First-principles data

DFT-HSE06 gives an interstitial carbon atom (C<sub>i</sub>) in baddeleyite (zirconium(IV) oxide) (charge +3, spin 1/2, about C1 symmetry, nucleus: Zr with 7 O at 2.03 to 2.25 Å and 1 C at 2.65 Å, 2.65 Å from the atom with the most spin) (remark: this charge is never the stable one; the isotropic part lacks core polarization) a ⁹¹Zr anisotropic hyperfine coupling constant b (A∥ = a + 2b) of 0.71 MHz.
DFT-HSE06 gives Al on Hf's site next to a vacancy of O in HfZrO4 (Pc) (polar orthorhombic phase, Hf and Zr in alternate (001) planes, charge +2, spin 1/2, on the O site with 2 Hf and 2 Zr at a mean 2.19 Å, about C1 symmetry, nucleus: Zr with 7 O at 2.01 to 2.36 Å, 2.36 Å from the atom with the most spin) (remark: the isotropic part lacks core polarization) a ⁹¹Zr anisotropic hyperfine coupling constant b (A∥ = a + 2b) of -0.67 MHz.